DFT results

F on O's site in amorphous In2O3, at an O site originally bonded to In at 2.17 Å, In at 2.18 Å, In at 2.29 Å, In at 2.37 Å by HSE06 (relaxed in HSE06) (remark: a learned potential made the glass; not checked against measurements; one site in one model) → reaction energy of filling the O vacancy (negative if favourable) (from ½F2, charge +2 when empty and +1 when filled, Fermi level at the conduction band minimum) -3.53 eV
substitutional fluorine impurity (F_O) in an amorphous oxide of Ga and Zn in the atomic ratio 1:5, at an O site originally bonded to Zn at 1.89 Å, Zn at 1.94 Å, Zn at 1.96 Å, Zn at 2.19 Å by HSE06 hybrid DFT (remark: a learned potential made the glass; not checked against measurements; one site in one model) → reaction energy of filling the O vacancy (negative if favourable) (from ½F2, charge 0 when empty and +1 when filled, Fermi level at the conduction band minimum) -3.65 eV, reaction energy of filling the O vacancy (negative if favourable) (from ½F2, charge +2 when empty and +1 when filled, Fermi level at the conduction band minimum) -4.44 eV
F on O's site in amorphous In-Ga-Zn oxide (In:Ga:Zn = 1:4:1), at an O site originally bonded to Ga at 1.82 Å, Ga at 1.83 Å, Zn at 2.02 Å by r2SCAN meta-GGA (remark: a learned potential made the glass; not checked against measurements; one site in one model) → reaction energy of filling the O vacancy (negative if favourable) (from ½F2, charge 0 when empty and +1 when filled, Fermi level at the conduction band minimum) -3.95 eV, reaction energy of filling the O vacancy (negative if favourable) (from ½F2, charge +2 when empty and +1 when filled, Fermi level at the conduction band minimum) -5.20 eV
substitutional F at the O site in amorphous InGaZnO4, at an O site originally bonded to Zn at 1.92 Å, Zn at 1.95 Å, In at 2.09 Å, Zn at 2.22 Å by HISS (remark: a learned potential made the glass; not checked against measurements; one site in one model) → reaction energy of filling the O vacancy (negative if favourable) (from ½F2, charge 0 when empty and +1 when filled, Fermi level at the conduction band minimum) -4.58 eV, reaction energy of filling the O vacancy (negative if favourable) (from ½F2, charge +2 when empty and +1 when filled, Fermi level at the conduction band minimum) -5.67 eV
substitutional fluorine impurity (F_O) in an amorphous oxide of In and Zn in the atomic ratio 1:5, at an O site originally bonded to Zn at 1.93 Å, Zn at 1.99 Å, Zn at 2.04 Å, Zn at 2.07 Å by r2SCAN meta-GGA (remark: a learned potential made the glass; not checked against measurements; one site in one model) → reaction energy of filling the O vacancy (negative if favourable) (from ½F2, charge 0 when empty and +1 when filled, Fermi level at the conduction band minimum) -5.23 eV, reaction energy of filling the O vacancy (negative if favourable) (from ½F2, charge +2 when empty and +1 when filled, Fermi level at the conduction band minimum) -3.99 eV
substitutional nitrogen impurity (N_O) in amorphous In-Ga-Zn-O of composition In:Ga:Zn = 2:1:3, at an O site originally bonded to Zn at 1.85 Å, Zn at 2.10 Å, In at 2.15 Å by HISS (remark: a learned potential made the glass; not checked against measurements, and a related check on crystals missed; one site in one model) → reaction energy of filling the O vacancy (negative if favourable) (from ½N2, charge 0 when empty and -1 when filled, Fermi level at the conduction band minimum) 0.93 eV, reaction energy of filling the O vacancy (negative if favourable) (from ½N2, charge +2 when empty and -1 when filled, Fermi level at the conduction band minimum) 0.48 eV
N on O's site in amorphous In-Ga-Zn oxide (In:Ga:Zn = 3:2:1), at an O site originally bonded to Ga at 1.84 Å, In at 2.08 Å, In at 2.11 Å by HSE06 (relaxed in HSE06) (remark: a learned potential made the glass; not checked against measurements, and a related check on crystals missed; one site in one model) → reaction energy of filling the O vacancy (negative if favourable) (from ½N2, charge 0 when empty and -1 when filled, Fermi level at the conduction band minimum) 0.93 eV, reaction energy of filling the O vacancy (negative if favourable) (from ½N2, charge +2 when empty and -1 when filled, Fermi level at the conduction band minimum) 1.53 eV
substitutional nitrogen impurity (N_O) in amorphous In-Ga-Zn-O of composition In:Ga:Zn = 3:1:2, at an O site originally bonded to In at 2.03 Å, In at 2.05 Å, In at 2.08 Å by HISS (remark: a learned potential made the glass; not checked against measurements, and a related check on crystals missed; one site in one model) → reaction energy of filling the O vacancy (negative if favourable) (from ½N2, charge 0 when empty and -1 when filled, Fermi level at the conduction band minimum) 0.54 eV, reaction energy of filling the O vacancy (negative if favourable) (from ½N2, charge +2 when empty and -1 when filled, Fermi level at the conduction band minimum) -1.10 eV
substitutional chlorine impurity (Cl_O) in an amorphous oxide of Ga and Zn in the atomic ratio 1:2, at an O site originally bonded to Ga at 1.89 Å, Zn at 1.96 Å, Zn at 2.01 Å, Zn at 2.02 Å by HSE06 (relaxed in HSE06) (remark: a learned potential made the glass; not checked against measurements; one site in one model) → reaction energy of filling the O vacancy (negative if favourable) (from ½Cl2, charge 0 when empty and +1 when filled, Fermi level at the conduction band minimum) -1.82 eV, reaction energy of filling the O vacancy (negative if favourable) (from ½Cl2, charge +2 when empty and +1 when filled, Fermi level at the conduction band minimum) -2.38 eV
substitutional fluorine impurity (F_O) in amorphous In-Ga-Zn-O of composition In:Ga:Zn = 1:3:6, at an O site originally bonded to In at 2.12 Å, Zn at 2.15 Å, In at 2.29 Å, In at 2.41 Å by HISS (remark: a learned potential made the glass; not checked against measurements; one site in one model) → reaction energy of filling the O vacancy (negative if favourable) (from ½F2, charge 0 when empty and +1 when filled, Fermi level at the conduction band minimum) -4.43 eV, reaction energy of filling the O vacancy (negative if favourable) (from ½F2, charge +2 when empty and +1 when filled, Fermi level at the conduction band minimum) -4.74 eV
substitutional fluorine impurity (F_O) in an amorphous oxide of In and Ga in the atomic ratio 3:1, mean over sites by HISS (remark: a learned potential made the glass; not checked against measurements; the sites that gave a value needn't be typical) → reaction energy of filling the O vacancy (negative if favourable) (from ½F2, charge 0 when empty and +1 when filled, Fermi level at the conduction band minimum) -4.75 eV
substitutional nitrogen impurity (N_O) in an amorphous oxide of Ga and Zn in the atomic ratio 1:1, at an O site originally bonded to Ga at 1.83 Å, Zn at 1.97 Å, Zn at 2.07 Å, Zn at 2.31 Å by HSE06 (relaxed in HSE06) (remark: a learned potential made the glass; not checked against measurements, and a related check on crystals missed; one site in one model) → reaction energy of filling the O vacancy (negative if favourable) (from ½N2, charge 0 when empty and -1 when filled, Fermi level at the conduction band minimum) -0.21 eV, reaction energy of filling the O vacancy (negative if favourable) (from ½N2, charge +2 when empty and -1 when filled, Fermi level at the conduction band minimum) -2.21 eV
substitutional fluorine impurity (F_O) in amorphous In-Ga-Zn-O of composition In:Ga:Zn = 2:1:1, mean over sites by r2SCAN meta-GGA (remark: a learned potential made the glass; not checked against measurements) → reaction energy of filling the O vacancy (negative if favourable) (from ½F2, charge 0 when empty and +1 when filled, Fermi level at the conduction band minimum) -4.80 eV, reaction energy of filling the O vacancy (negative if favourable) (from ½F2, charge +2 when empty and +1 when filled, Fermi level at the conduction band minimum) -4.48 eV
Cl on O's site in amorphous In-Ga-Zn oxide (In:Ga:Zn = 1:2:1), at an O site originally bonded to Zn at 1.99 Å, In at 2.16 Å, Ga at 2.18 Å, In at 2.23 Å by HISS (remark: a learned potential made the glass; not checked against measurements; one site in one model) → reaction energy of filling the O vacancy (negative if favourable) (from ½Cl2, charge 0 when empty and +1 when filled, Fermi level at the conduction band minimum) -1.60 eV, reaction energy of filling the O vacancy (negative if favourable) (from ½Cl2, charge +2 when empty and +1 when filled, Fermi level at the conduction band minimum) -2.93 eV
Cl on O's site in amorphous In-Ga-Zn oxide (In:Ga:Zn = 2:3:1), at an O site originally bonded to Ga at 1.84 Å, Ga at 1.85 Å, In at 2.16 Å by DD-PBE0 (remark: a learned potential made the glass; not checked against measurements; one site in one model) → reaction energy of filling the O vacancy (negative if favourable) (from ½Cl2, charge 0 when empty and +1 when filled, Fermi level at the conduction band minimum) -1.50 eV, reaction energy of filling the O vacancy (negative if favourable) (from ½Cl2, charge +2 when empty and +1 when filled, Fermi level at the conduction band minimum) -2.76 eV
substitutional chlorine impurity (Cl_O) in amorphous In-Ga-Zn-O of composition In:Ga:Zn = 10:1:1, at an O site originally bonded to Ga at 1.86 Å, Ga at 1.87 Å, Zn at 1.97 Å by HISS (remark: a learned potential made the glass; not checked against measurements; one site in one model; includes a lasting rearrangement of the glass) → reaction energy of filling the O vacancy (negative if favourable) (from ½Cl2, charge 0 when empty and +1 when filled, Fermi level at the conduction band minimum) -3.42 eV, reaction energy of filling the O vacancy (negative if favourable) (from ½Cl2, charge +2 when empty and +1 when filled, Fermi level at the conduction band minimum) -1.95 eV
N on O's site in amorphous Ga-Zn oxide (Ga:Zn = 2:1), at an O site originally bonded to Ga at 1.84 Å, Ga at 1.86 Å, Ga at 1.87 Å by HSE06 (relaxed in HSE06) (remark: a learned potential made the glass; not checked against measurements, and a related check on crystals missed; one site in one model) → reaction energy of filling the O vacancy (negative if favourable) (from ½N2, charge 0 when empty and -1 when filled, Fermi level at the conduction band minimum) -1.44 eV, reaction energy of filling the O vacancy (negative if favourable) (from ½N2, charge +2 when empty and -1 when filled, Fermi level at the conduction band minimum) -3.31 eV
substitutional nitrogen impurity (N_O) in an amorphous oxide of In and Zn in the atomic ratio 1:3, at an O site originally bonded to Zn at 1.92 Å, Zn at 1.96 Å, Zn at 1.99 Å, Zn at 2.02 Å by HSE06 (relaxed in HSE06) (remark: a learned potential made the glass; not checked against measurements, and a related check on crystals missed; one site in one model) → reaction energy of filling the O vacancy (negative if favourable) (from ½N2, charge 0 when empty and -1 when filled, Fermi level at the conduction band minimum) 1.17 eV, reaction energy of filling the O vacancy (negative if favourable) (from ½N2, charge +2 when empty and -1 when filled, Fermi level at the conduction band minimum) 1.87 eV
substitutional Cl at the O site in amorphous Ga2O3, at an O site originally bonded to Ga at 1.86 Å, Ga at 1.94 Å, Ga at 2.05 Å, Ga at 2.08 Å by r2SCAN meta-GGA (remark: a learned potential made the glass; not checked against measurements; one site in one model; includes a lasting rearrangement of the glass; a lower form of another sort isn't counted) → reaction energy of filling the O vacancy (negative if favourable) (from ½Cl2, charge 0 when empty and +1 when filled, Fermi level at the conduction band minimum) -1.00 eV, reaction energy of filling the O vacancy (negative if favourable) (from ½Cl2, charge +2 when empty and +1 when filled, Fermi level at the conduction band minimum) -1.81 eV
substitutional nitrogen impurity (N_O) in amorphous In-Ga-Zn-O of composition In:Ga:Zn = 5:1:3, at an O site originally bonded to Zn at 2.10 Å, In at 2.10 Å, In at 2.12 Å, In at 2.33 Å by DD-PBE0 (remark: a learned potential made the glass; not checked against measurements, and a related check on crystals missed; one site in one model) → reaction energy of filling the O vacancy (negative if favourable) (from ½N2, charge 0 when empty and -1 when filled, Fermi level at the conduction band minimum) 0.51 eV, reaction energy of filling the O vacancy (negative if favourable) (from ½N2, charge +2 when empty and -1 when filled, Fermi level at the conduction band minimum) 0.29 eV
substitutional nitrogen impurity (N_O) in amorphous In-Ga-Zn-O of composition In:Ga:Zn = 2:1:2, at an O site originally bonded to Zn at 2.01 Å, In at 2.08 Å, In at 2.19 Å, In at 2.24 Å by r2SCAN meta-GGA (remark: a learned potential made the glass; not checked against measurements, and a related check on crystals missed; one site in one model) → reaction energy of filling the O vacancy (negative if favourable) (from ½N2, charge 0 when empty and -1 when filled, Fermi level at the conduction band minimum) 0.19 eV, reaction energy of filling the O vacancy (negative if favourable) (from ½N2, charge +2 when empty and -1 when filled, Fermi level at the conduction band minimum) -0.64 eV
F on O's site in amorphous In-Ga-Zn oxide (In:Ga:Zn = 3:1:1), at an O site originally bonded to In at 2.06 Å, In at 2.06 Å, In at 2.17 Å by HSE06 hybrid DFT (remark: a learned potential made the glass; not checked against measurements; one site in one model) → reaction energy of filling the O vacancy (negative if favourable) (from ½F2, charge 0 when empty and +1 when filled, Fermi level at the conduction band minimum) -3.89 eV, reaction energy of filling the O vacancy (negative if favourable) (from ½F2, charge +2 when empty and +1 when filled, Fermi level at the conduction band minimum) -4.44 eV
substitutional nitrogen impurity (N_O) in an amorphous oxide of In and Zn in the atomic ratio 2:1, mean over sites by HSE06 hybrid DFT (remark: a learned potential made the glass; not checked against measurements, and a related check on crystals missed) → reaction energy of filling the O vacancy (negative if favourable) (from ½N2, charge +2 when empty and -1 when filled, Fermi level at the conduction band minimum) 2.17 eV
substitutional fluorine impurity (F_O) in amorphous In-Ga-Zn-O of composition In:Ga:Zn = 5:1:6, at an O site originally bonded to Zn at 2.02 Å, In at 2.14 Å, Zn at 2.24 Å, In at 2.36 Å by DD-PBE0 (remark: a learned potential made the glass; not checked against measurements; one site in one model) → reaction energy of filling the O vacancy (negative if favourable) (from ½F2, charge 0 when empty and +1 when filled, Fermi level at the conduction band minimum) -4.12 eV, reaction energy of filling the O vacancy (negative if favourable) (from ½F2, charge +2 when empty and +1 when filled, Fermi level at the conduction band minimum) -4.58 eV
substitutional nitrogen impurity (N_O) in an amorphous oxide of In and Ga in the atomic ratio 1:2, mean over sites by DD-PBE0 (remark: a learned potential made the glass; not checked against measurements, and a related check on crystals missed) → reaction energy of filling the O vacancy (negative if favourable) (from ½N2, charge 0 when empty and -1 when filled, Fermi level at the conduction band minimum) -0.63 eV, reaction energy of filling the O vacancy (negative if favourable) (from ½N2, charge +2 when empty and -1 when filled, Fermi level at the conduction band minimum) -1.87 eV
substitutional nitrogen impurity (N_O) in amorphous In-Ga-Zn-O of composition In:Ga:Zn = 4:1:1, at an O site originally bonded to Ga at 1.98 Å, In at 2.11 Å, In at 2.23 Å, In at 2.43 Å by HISS (remark: a learned potential made the glass; not checked against measurements, and a related check on crystals missed; one site in one model) → reaction energy of filling the O vacancy (negative if favourable) (from ½N2, charge +2 when empty and -1 when filled, Fermi level at the conduction band minimum) 0.47 eV
N on O's site in amorphous In-Ga-Zn oxide (In:Ga:Zn = 1:1:2), at an O site originally bonded to Ga at 1.92 Å, Zn at 1.94 Å, Zn at 2.03 Å, In at 2.20 Å by DD-PBE0 (remark: a learned potential made the glass; not checked against measurements, and a related check on crystals missed; one site in one model) → reaction energy of filling the O vacancy (negative if favourable) (from ½N2, charge 0 when empty and -1 when filled, Fermi level at the conduction band minimum) -0.48 eV, reaction energy of filling the O vacancy (negative if favourable) (from ½N2, charge +2 when empty and -1 when filled, Fermi level at the conduction band minimum) -1.26 eV
substitutional fluorine impurity (F_O) in amorphous In-Ga-Zn-O of composition In:Ga:Zn = 1:3:2, at an O site originally bonded to Ga at 1.82 Å, Zn at 1.99 Å, Zn at 2.00 Å, Zn at 2.02 Å by HISS (remark: a learned potential made the glass; not checked against measurements; one site in one model) → reaction energy of filling the O vacancy (negative if favourable) (from ½F2, charge 0 when empty and +1 when filled, Fermi level at the conduction band minimum) -4.30 eV, reaction energy of filling the O vacancy (negative if favourable) (from ½F2, charge +2 when empty and +1 when filled, Fermi level at the conduction band minimum) -5.41 eV
N on O's site in amorphous In-Ga-Zn oxide (In:Ga:Zn = 4:2:3), at an O site originally bonded to Ga at 1.83 Å, Zn at 2.03 Å, In at 2.18 Å by DD-PBE0 (remark: a learned potential made the glass; not checked against measurements, and a related check on crystals missed; one site in one model) → reaction energy of filling the O vacancy (negative if favourable) (from ½N2, charge 0 when empty and -1 when filled, Fermi level at the conduction band minimum) -0.21 eV, reaction energy of filling the O vacancy (negative if favourable) (from ½N2, charge +2 when empty and -1 when filled, Fermi level at the conduction band minimum) -0.91 eV
substitutional fluorine impurity (F_O) in an amorphous oxide of In and Ga in the atomic ratio 1:5, at an O site originally bonded to Ga at 1.84 Å, Ga at 1.90 Å, Ga at 1.98 Å by r2SCAN meta-GGA (remark: a learned potential made the glass; not checked against measurements; one site in one model) → reaction energy of filling the O vacancy (negative if favourable) (from ½F2, charge 0 when empty and +1 when filled, Fermi level at the conduction band minimum) -4.44 eV, reaction energy of filling the O vacancy (negative if favourable) (from ½F2, charge +2 when empty and +1 when filled, Fermi level at the conduction band minimum) -4.37 eV
substitutional chlorine impurity (Cl_O) in an amorphous oxide of In and Ga in the atomic ratio 1:1, mean over sites by HSE06 (relaxed in HSE06) (remark: a learned potential made the glass; not checked against measurements; the sites that gave a value needn't be typical) → reaction energy of filling the O vacancy (negative if favourable) (from ½Cl2, charge 0 when empty and +1 when filled, Fermi level at the conduction band minimum) -1.67 eV